Computed values

rutile TiO2 (space group P42/mnm), F on O's site next to Mg on Ti's site, charge 0, spin 1/2, about C1 symmetry, nucleus: Ti with 6 O at 1.85 to 2.11 Å, 2.11 Å from the atom with the most spin by hybrid DFT (HSE06) (remark: this charge is never the stable one) => isotropic hyperfine parameter a for ⁴⁷Ti 3.08 MHz, axial component of the ⁴⁷Ti hyperfine tensor, (A∥ − a_iso)/2 -0.18 MHz, CQ(⁴⁷Ti) -15.3 MHz, η 0.08, atomic spin population (Voronoi partitioning) -0.021 electrons, PAW-sphere s spin population of the atom -0.001 electrons